DFT results

Calculations on an O atom (bonded to 1 Ga and 2 Zn; 3.69 Å from the defect) at an O vacancy (charge 0; the missing O was bonded to 2 Ga and 2 Zn; nearest metals Ga at 1.2 Å, Zn at 1.8 Å, Zn at 1.9 Å, Ga at 2.6 Å and Ga at 2.9 Å) in amorphous InGaZnO4 of low density (5.53 g/cm³) with r²SCAN (remark: not checked against measurements; a learned potential made the glass; with the core hole its sign may differ) yield an initial-state O 1s core-level binding energy shift relative to the O average in the defect-free film of 0.09 eV and an O 1s BE shift (initial state only, same atom, defective minus pristine) of 0.01 eV.